Calculated properties

formula; space group; system; functional; remark; log₁₀ ceq (dissolved Cl atoms per host atom, T = 100 °C); log₁₀ ceq (dissolved Cl atoms per host atom, T = 400 °C); log₁₀ ceq (dissolved Cl atoms per host atom, T = 800 °C)
NNb2; P-31m; interstitial Cl, Cl kicks out one N and occupies its site, Cl2 partial pressure of 1 bar, neglecting compound formation; r²SCAN; "not checked against measurements; the lowest interstitial has a host atom off its site, which may take a high barrier to reach; in the undisturbed crystal it would dissolve less, bind to vacancies more strongly and perhaps move faster"; -55.1; -32.7; -22.2